Calculated properties

According to HSE06 on r2SCAN+rVV10 geometries, a free-standing (110) slab of tetragonal (P42/nmc) ZrO$_{2}$ with 6 cation layers (NH$_{3}$ adsorbed on both surfaces at 1 per 26 Å² each, indexed to lattice parameters 3.6, 3.6 and 5.2 Å) (remark: not checked against measurements; it may have no barrier to the lower form; sensitive to the arrangement of H; only metastable; the k-mesh can miss a band edge) has an electron affinity (from the bulk band edge, face with the higher vacuum level) of 1.74 eV and an electron affinity (from the bulk band edge, face with the lower vacuum level) of 1.68 eV. According to HSE06 on r2SCAN+rVV10 geometries, a free-standing (101) film of 6 cation layers cut from polar orthorhombic (Pca21) HfO2 (polar axis c, with 1 × (F⁻ added on the positive face and O replaced by F on the negative face) per 36 Å² cell) (remark: not checked against measurements; the k-mesh can miss a band edge) has an electron affinity (from the bulk band edge, polarization's positive face) of 2.03 eV and an electron affinity (from the bulk band edge, polarization's negative face) of 2.41 eV. According to one-shot HSE06 on r2SCAN+rVV10 orbitals and geometries, a free-standing (100) slab of monoclinic (P21/c) Hf$_{0.5}$Zr$_{0.5}$O$_{2}$ with 6 cation layers (alternating Hf/Zr planes, under +3% in-plane biaxial strain, no adsorbates) (remark: not checked against measurements; the k-mesh can miss a band edge) has an electron affinity (from the bulk band edge, mean of both faces) of 3.29 eV.